Computed values

Crystal  Symmetry  Case  Functional  Remark  Theoretical band gap [eV]  expt.
ZrO2  Pca21  (100) surface, 10.5 Å film  PBE0@PBE  doubtful: a label or description may not fit the structure that was computed  6.21  bulk ZrO2 (phase not stated): band gap = 5.8 eV
GaBiO3  R3c, rhombohedral  -  HSE06@PBE  -  4.28  -
PdAu2  I4/mmm  (001) surface, 6.0 Å film  r2SCAN  -  0.00  -
GaNaSe2  I4/mcm, tetragonal  -  PBE  -  1.60  -
SnSiO4  P-421m  -  HSE06@PBE  -  4.18  -
Al2GaInN4  P3m1, trigonal  (11-20) face, 8.1 Å thick film  HSE06@PBE  -  2.41  -
SnAgIn2Au  Amm2, orthorhombic  -  LDA  -  0.00  -
HfSiO4  F-43m, cubic  (110) face, 11.7 Å thick film  PBE  -  0.85  bulk HfSiO4 (amorphous): band gap = 6.0 eV
Ag2O  -  (111)-oriented film, t ≈ 11 Å, outermost O atoms replaced with S  HSE06+D3(BJ)  -  1.75  -
Bi3SbS3Te3  Cm, monoclinic  -  PBEsol  -  0.62  -
SnGeO4  P-421m, tetragonal  (100) face, 6.9 Å thick film  PBE0@PBE  -  4.10  -
B1 CaSe  -  (001) face, 11.8 Å thick film  PBEsol  -  2.05  bulk CaSe (NaCl type, Fm-3m): band gap = 3.85 eV (single crystal, 2 K, indirect, X conduction band to Gamma valence band)
MoW2S6  Cm, monoclinic  free-standing 2D crystal, 1L nanosheet  HSE06@PBE  -  2.29  -
MoW2S3Se3  Cm, monoclinic  free-standing 2D crystal, 1L nanosheet  r²SCAN+rVV10  -  1.83  -
Sr3Si6N2O12  P-3  -  PBEsol  -  4.49  -
IrO2  P42/mnm  (100) surface, 11.2 Å film  PBEsol  -  0.00  bulk IrO2 (rutile, P42/mnm): band gap = 0 eV (metallic, no gap)